First-principles data

- amorphous SiO$_2$ slab bearing 4.1 OH per square nanometer of surface, band of the O-H stretch of hydrogen-bonded OH bonded to Si (the lower in wavenumber of 2 such; one mode per cell) at the reacting site before the step O-H* + SiMe3(NEt2) → O-SiMe2(NEt2)* + CH4, 1.5 nm² cell: r2SCAN+rVV10 (remark: one small patch, and a learned potential made the glass) average length of the bonds undergoing the stretching vibration 0.978 angstrom, Cartesian interatomic force constant along the bond 41.0 eV/Å², hydrogen-bonded H···O separation 1.68 angstrom
- β-Si3N4(0001) with 6.0 NH2 and 6.0 NH per nm², band of the antisymmetric Si-C stretch of CH3 bonded to Si (mixed with the rock of CH3 bonded to Si; the lower in wavenumber of 2 such; one mode per cell) at the reacting site after the step N-H* + SiMe2(NMe2)2 → N-SiMe2(NMe2)* + HNMe2, 1.5 nm² cell: rev-vdW-DF2 (remark: the product may have lower forms) average length of the bonds undergoing the stretching vibration 1.883 angstrom